Calculated properties

4H-SiC, H–B complex (H_i–B_C), 4H polytype, charge -1, spin 1/2, on the quasi-cubic site of C, about Cs symmetry, nucleus: C with 4 Si at 1.87 to 1.89 Å, 3.4 Å from the atom with the most spin, mean of 2 alike; r2SCAN on HSE06 geometries (remark: this charge is never the stable one; in a test radical the isotropic part was over 25% off the all-electron value); ¹³C isotropic hyperfine parameter a_iso: 34.5 MHz; ¹³C anisotropic hyperfine parameter b (A∥ = a + 2b): 0.38 MHz
a-Si3N4 with 4.3 NH2/nm² and 4.3 NH/nm², 1-hexyne adsorbed, in-plane cell area 1.16 nm²; r2SCAN+rVV10 (remark: one patch of a glass that a learned potential made; the slab has a lower form); shortest H–N distance between the molecule and the surface (H in the molecule, N in the surface): 2.19 angstrom; net Bader charge on the adsorbed molecule: -0.01 e
β-Ga2O3 (C2/m), interstitial W; r2SCAN with HSE06 band edges (remark: a lower state may be missing; an unsure finite-size correction; such peaks were too low in GaN); PL peak position for radiative hole capture by the +4 charge state: 1.24 eV
planar-constrained hexagonal h-Ga0.75Sc0.25N with 12.5% of the cations replaced by Lu, zero pressure, one Ga30Sc12Lu6N48 SQS; r2SCAN (remark: not checked against measurements); lattice parameter a: 3.490 angstrom; c-axis length: 4.623 angstrom
gaseous InI, name: indium monoiodide; B2GP-PLYP-D3(BJ)//ωB97X-D3(BJ) (remark: not checked against measurements); ionization energy without geometry relaxation: 8.69 eV; adiabatic electron affinity (EA_a): 0.62 eV
amorphous In-Ga mixed oxide with a molar In-to-Ga ratio of 2:1, In atom (with a share of the trapped electrons; neighbours O at 2.12, 2.14, 2.19, 2.36 and 2.64 Å; nearest metal In at 2.84 Å; 1.74 Å from the defect) at an O vacancy (charge 0; the missing O was bonded to 2 In and 1 Ga; nearest metals In at 1.7 Å, In at 1.7 Å, Ga at 2.6 Å, Ga at 3.1 Å and Ga at 3.3 Å); r2SCAN ΔSCF (remark: not checked against measurements; a learned potential made the glass; it may ionize in a larger cell); In 3d core-level binding energy shift relative to the In average in the defect-free film: -0.69 eV
neutral Fe atom interacting with a neutral Tl atom in vacuum, energetically most favorable electronic state identified; scalar-relativistic r2SCAN; E(next) − E(lowest) for the electron configurations found at R = 2.2 Å: 0.31 eV; E(next) − E(lowest) for the electron configurations found at R = 2.4 Å: 0.21 eV
(001)-oriented silicon with an otherwise bare 2×1 surface and rebonded SB step edges, reaction CH3* + H* → CH4(g) (recombinative desorption) at two neighbouring rebonded atoms at a step's foot (Si-CH3 and Si-H), in-plane supercell area 4.73 nm²; r2SCAN+rVV10 (remark: its electronic state is in doubt; the steps were kept buckled, though a level form with spins is lower in some methods); d(C–H) at the TS (bond formed): 1.34 angstrom; R(Si-C) in the transition-state geometry, bond broken: 2.15 angstrom; R(Si-H) in the transition-state geometry, bond broken: 1.99 angstrom; lower bound on the imaginary frequency of the transition state: 1190 cm^-1
wurtzite AlN doped with 25% Sc on the cation sites, film orientation (0001), 0% biaxial strain, single quasi-random Al36Sc12N48 supercell, mono-domain; r2SCAN (remark: not checked against measurements); elastic constant C11: 332 GPa; elastic constant C12: 146 GPa; elastic constant C13: 127 GPa; elastic constant C33: 251 GPa; elastic constant C44: 107 GPa
hydroxylated (101) surface of α-cristobalite SiO2, 4.9 OH nm⁻², all single silanols, reaction O-SiH2(NEt2)* → O-SiH2(NHEt)* + CH2=CH2 (alkene elimination; following O-H* + SiH2(NEt2)2 → O-SiH2(NEt2)* + HNEt2; the grafted Si is bonded to one O of the surface), in-plane supercell area 1.63 nm²; transition-state theory on HSE06-D3(BJ)//r2SCAN+rVV10 (remark: not checked against measurements); lg(k/s⁻¹) at 100 °C: -15.6; lg(k/s⁻¹) at 200 °C: -9.6; lg(k/s⁻¹) at 300 °C: -5.6; lg(k/s⁻¹) at 400 °C: -2.8
charge-compensated Ba-doped tetragonal HfO2 (P42/nmc) with Ba on 9.38% of cation sites and vacancies on 4.69% of O sites, zero pressure, one Hf29Ba3O61 SQS; r2SCAN (remark: the same calculation in r2SCAN+rVV10 missed its lab check; the tetragonal cell is distorted, and is tetragonal only on average); tr(ε^S)/3 (static, relative): 33.5; smallest principal component of the clamped static dielectric tensor: 25.3; intermediate principal static dielectric constant at constant strain: 31.6; largest principal static relative permittivity ε^S: 43.8
Si(OEt)4 adsorbed on bare Co(0001), coverage 0.68 per nm², intact; r2SCAN+rVV10; q_ads (Bader, net): -0.08 e; adsorbate-induced work-function shift, Δφ: -1.74 eV; absolute Hirshfeld spin moment of the adsorbate: 0.12 μB
Co(CO)3(NO) adsorbed on Ir(111), with a quarter layer of O in fcc hollows (2×2), coverage 0.98 per nm², intact; r2SCAN+rVV10 (remark: partly dissociated, with a bond stretched by over 18%; at best metastable, as a reacted form is lower in r2SCAN+rVV10); substrate deformation energy E_def,sub: 0.37 eV; deformation energy of the adsorbate: 2.46 eV; interaction energy between the deformed adsorbate and the deformed surface: -5.04 eV; ΔEc,nl on adsorption (nonlocal dispersion term): -0.83 eV
wurtzite GaN with Sc on 33.3% of the cation sites, (0001) film at 0% biaxial strain, one quasi-random Ga32Sc16N48 cell, single domain; r2SCAN (remark: not checked against measurements); piezoelectric constant e33: 1.64 C m⁻²; piezoelectric constant e31: -0.52 C m⁻²; piezoelectric constant e15: -0.24 C m⁻²; effective thin-film piezoelectric coefficient e31,f: -1.36 C m⁻²
Σ41 (443)[1-10] symmetric tilt grain boundary in bcc W; RPBE (remark: the same calculation in r2SCAN missed its lab check); GBE (grain boundary energy): 2.464 J m⁻²
second intermediate in the aqueous cleavage of the Si-Ge bond of SiF3-GeH3 (a cluster model of SiGe) by F⁻, 3 further explicit waters, etchant at 1 mol/L, associative path; at this point: adduct; B3LYP-D4/C-PCM; r(Si–Ge_leaving): 2.452 angstrom; silicon–oxygen distance in the new bond: 1.993 angstrom; angle θ between the newly formed bond and the bond to the leaving group (LG): 91 degrees
breaking of the Si-Sn bond in a cluster model of SiGeSn, Si(OH)3-SnH3, on reaction with OH⁻ in the aqueous phase, 1 M etchant, 3 more waters treated explicitly, associative channel; LC-ωPBE-D3(BJ)/SMD//B3LYP-D4 (remark: this method missed its lab check; the change with temperature is unreliable); log10 of the per-bond transition state theory rate in s⁻¹ at 80 °C in 1 M etchant: 4.7
Ge, H–Sn complex (H_i–Sn_Ge), net magnetization 1 μB (q = 0), 0 μB (q = -1); DD-r2SCAN (remark: one charge is never the lowest (negative U)); charge-state transition level (-/0) referenced to the VBM: 0.23 eV; charge-state transition level (-/0) under the CBM: 0.48 eV
amorphous HfO2 with 6.7 OH per nm², reaction O-H* + MoO2Cl2 → O-MoO2Cl* + HCl at a full inhibitor layer of butanethiol (bound by BuSH + OH* → C4H9S* + H2O; 3.3 per nm²), 1.19 nm² cell; HSE06-D3(BJ)//r2SCAN+rVV10 (remark: not checked against measurements; one patch of a glass that a learned potential made); ΔEr for forming the adsorbed products from the non-interacting reactants: -0.67 eV; reaction energy between isolated reactants and isolated products: -0.43 eV
amorphous InGaZnO4, O atom (bonded to 1 In, 1 Ga and 1 Zn; 3.07 Å from the defect) at an O vacancy holding one H (charge +1; as H on metal; the missing O was bonded to 2 In and 1 Zn; nearest metals In at 2.0 Å, In at 2.2 Å, Zn at 2.6 Å, Ga at 3.4 Å and Ga at 3.6 Å); LAK on r2SCAN geometries (remark: such values missed their lab check; a learned potential made the glass; includes a lasting rearrangement of the glass); ¹⁷O quadrupolar coupling constant C_Q: 4.63 MHz
atomic Cl adsorbed on bare WC(0001), ending in W, adsorbate surface density 1.14 × 10¹⁸ m⁻²; vdW-DF2; d_min(Cl_ads-W_surf): 2.58 angstrom
MoP (P-6m2, no. 187), freestanding 0.8 nm thick membrane with (0001) surface orientation, made, 5-atomic-layer slab, Mo termination on both surfaces, ordered F overlayer adsorbed on the upper one at a coverage of 5.5 atoms/nm², 300 K, current ∥ [11-20]; PBEsol on rescaled r2SCAN geometries (remark: not checked against measurements); ballistic Landauer conductance per unit width at μ − EF = -0.2 eV: 8.15 G₀/nm; ballistic Landauer conductance per unit width at μ − EF = -0.1 eV: 7.44 G₀/nm; ballistic Landauer conductance per unit width at μ − EF = +0.1 eV: 5.72 G₀/nm; ballistic Landauer conductance per unit width at μ − EF = +0.2 eV: 5.33 G₀/nm
gas-phase dissociative electron attachment e⁻ + nBuNH2 → CH3CH2CH2CHNH2⁻ + H, parent molecule: butylamine; B2GP-PLYP-D3(BJ)//ωB97X-D3(BJ) (remark: not checked against measurements); thermochemical onset at 0 K: 4.18 eV
Cu2As (P4/nmm), r2SCAN structure; PBEsol + Boltzmann transport with a constant mean free path (remark: not checked against measurements); orbital contribution to the transverse MR ratio (3-axis avg., B·λ = 100 T·nm): 1.0 %; orbital contribution to the transverse MR ratio (3-axis avg., B·λ = 1000 T·nm): 31 %; three-axis-averaged longitudinal orbital magnetoresistance at Bλ = 100 T·nm: 0.52 %; three-axis-averaged longitudinal orbital magnetoresistance at Bλ = 1000 T·nm: 14 %
interstitial H near the interface of pseudomorphic Si0.75Ge0.25 on Si(001), d = 1.3 Å into Si from interface 1, 2-fold Si coordination for q = +1, 1-fold for q = -1; HSE06 (remark: one site in one model; this method missed its lab check); ε(+1/-1) − E_VBM, Si0.75Ge0.25: 0.52 eV; depth of the (+1/-1) level below the Si0.75Ge0.25 conduction band minimum: 0.39 eV; energy of the +1/-1 charge transition level above the valence-band maximum of silicon: 0.78 eV; energy from the +1/-1 defect level up to the conduction band minimum of silicon: 0.34 eV
reaction Ti(C6H6)2* → Ti(cyclo[CCHCHCHCHCH])(C6H6)* + H* on Si-terminated C54-TiSi2(111); harmonic transition-state theory on rev-vdW-DF2 (remark: this method missed its lab check on barriers); log10 of the forward rate constant in s⁻¹ at 200 °C: 7.8; log10 of the forward rate constant in s⁻¹ at 300 °C: 8.6; log10 of the forward rate constant in s⁻¹ at 400 °C: 9.2; log10 of the reverse reaction rate per site in s⁻¹ at unit coverages and 300 °C: 3.4; base-10 logarithm of the reactive sticking coefficient at 300 °C: -0.4
La4Pb3 (I-43d), r2SCAN structure; HSE06 + Boltzmann transport with a constant relaxation time (remark: the same calculation in r2SCAN missed its lab check on Hall coefficients for a constant mean free path; its Fermi surface is small, so slight doping could change this greatly; it has a gap, or nearly one, in some functional, so may be no metal; the mean Hall coefficient's sign depends on the scattering that is assumed); ordinary Hall coefficient R0 in the weak-field limit at 295 K (negative for electron-like carriers): 466 ×10⁻¹⁰ m³/C
amorphous mixed oxide of indium, gallium and zinc in the atomic proportions 1:3:2, Ga atom (neighbours O at 1.86, 1.87, 1.92 and 1.96 Å; nearest metal Ga at 2.87 Å; 2.26 Å from the defect) at an O vacancy (charge +2; the missing O was bonded to 1 In and 2 Ga; nearest metals Ga at 2.3 Å, In at 2.3 Å, Ga at 2.8 Å, Ga at 3.2 Å and Ga at 3.2 Å); LAK on r2SCAN geometries (remark: such values missed their lab check; a learned potential made the glass); ⁷¹Ga quadrupole coupling constant (C_Q): 56.9 MHz; asymmetry ηQ of the quadrupole coupling tensor: 0.08
Sn-substituted Pca2₁ ZrO2, 6.25% of cation sites, zero stress, single Zr30Sn2O64 SQS cell, homogeneous polarization switching with polar and spacer layers interchanged; r2SCAN+rVV10 (remark: this method missed its lab check; another path to the same state is lower; real films switch at far lower fields); intrinsic coercive field from the maximum slope of the switching path, forward: 13.1 MV/cm; theoretical intrinsic coercivity from the steepest slope of the polarization-reversal path, backward: 13.2 MV/cm
Mg and Hf co-doped wurtzite AlN (16.7% and 16.7% of cation sites, respectively), film orientation (0001), -2% biaxial strain, single quasi-random Al32Mg8Hf8N48 supercell, mono-domain; LDA (remark: the same calculation in r2SCAN+rVV10 missed its lab check); out-of-plane d33,f of a substrate-clamped film: 7.13 pm/V
CH3C(CH3)NH* → CH3C(CH3)N* + H* on Mo(111); harmonic transition-state theory on rev-vdW-DF2 (remark: this method missed its lab check on barriers); log10 of the forward rate constant in s⁻¹ at 200 °C: 4.6; log10 of the forward rate constant in s⁻¹ at 300 °C: 6.2; log10 of the forward rate constant in s⁻¹ at 400 °C: 7.3; log10 of the reverse reaction rate per site in s⁻¹ at unit coverages and 300 °C: 1.1; base-10 logarithm of the reactive sticking coefficient at 300 °C: 0.0
MoOI2 adsorbed on Si-terminated Mo3Si(110); rev-vdW-DF2; longest molybdenum-iodine bond length in the adsorbate: 2.99 angstrom; Mo–O bond length in the adsorbate: 2.04 angstrom